Simulation summary

Cd2SnSe2Te (Imm2) by DFT (PBEsol) -> enthalpy of formation -0.39 eV per atom
GeBiSbTe4, sheet by DFT (PBE) (remark: doubtful: it includes the strain energy of another functional's geometry) -> enthalpy of formation -0.12 eV per atom
Si3As4 (P63/m) by DFT (PBEsol) -> enthalpy of formation 0.21 eV per atom
Ca2AgGe (P4/mmm) by SevenNet-l3i5 (machine-learned potential) -> enthalpy of formation -0.47 eV per atom
Hf3Au4 (R-3) by optB86b-vdW (remark: doubtful: it includes the strain energy of another functional's geometry) -> enthalpy of formation -0.49 eV per atom
Zr10Pb7 (P-31m) by PET-OMat-S (machine-learned potential) -> enthalpy of formation -0.27 eV per atom
TaMoN2 (P-6) by PW91 -> enthalpy of formation -0.90 eV per atom
B4N3P (Imm2) by MACE-MPA-0 (machine-learned potential) (remark: doubtful: it includes the strain energy of another functional's geometry) -> enthalpy of formation -0.57 eV per atom
Ta6V3Fe3C2 (Imm2) by DFT (PBE) -> enthalpy of formation -0.33 eV per atom
SnSi6C7 (R3m) by SevenNet-0+D3(BJ) (machine-learned potential) -> enthalpy of formation -0.09 eV per atom
InAgO (Cmme) by MACE-MPA-0 (machine-learned potential) -> enthalpy of formation -0.38 eV per atom
PdPtTe4O10 (P-1) by r2SCAN meta-GGA (remark: doubtful: it includes the strain energy of another functional's geometry) -> enthalpy of formation -0.88 eV per atom
PtCo3SiGe3 (Pm) by DFT (PBE) -> enthalpy of formation -0.34 eV per atom
MoCoNi (I4mm) by DFT (PBEsol) (remark: doubtful: it includes the strain energy of another functional's geometry) -> enthalpy of formation 0.06 eV per atom
ordered GaSe0.75S0.25 (P3m1) by PBE+D3(BJ) -> enthalpy of formation -0.59 eV per atom
CsCNS (Pnma) by MACE-MPA-0 (machine-learned potential) -> enthalpy of formation -0.54 eV per atom [measured: formation enthalpy -50 kcal/mol, or -0.542 eV/atom (298 K, thiocyanate)]